First-principles data

HSE06 on r²SCAN geometries gives a Zn atom (bonded to 4 O; 3.66 Å from the defect) at interstitial H (charge +1; as a hydroxyl; nearest metals Ga at 2.3 Å, Ga at 2.5 Å, In at 3.2 Å, Ga at 3.4 Å and In at 3.5 Å) in a-InGaZnO4 (cooling rate 270 K/ps) (remark: such values missed their lab check; a learned potential made the glass; includes a lasting rearrangement of the glass) a quadrupole coupling C_Q of ⁶⁷Zn of 19.2 MHz.
r2SCAN gives a Zn atom (bonded to 4 O; 3.99 Å from the defect) at an O vacancy (charge +2; the missing O was bonded to 1 In, 1 Ga and 2 Zn; nearest metals Zn at 1.8 Å, In at 2.3 Å, Zn at 2.5 Å, Zn at 3.0 Å and Ga at 3.1 Å) in amorphous In-Ga-Zn oxide (In:Ga:Zn = 1:1:2) (remark: such values missed their lab check; a learned potential made the glass; includes a lasting rearrangement of the glass) a quadrupole coupling C_Q of ⁶⁷Zn of 19.1 MHz and a field-gradient asymmetry η of 0.87.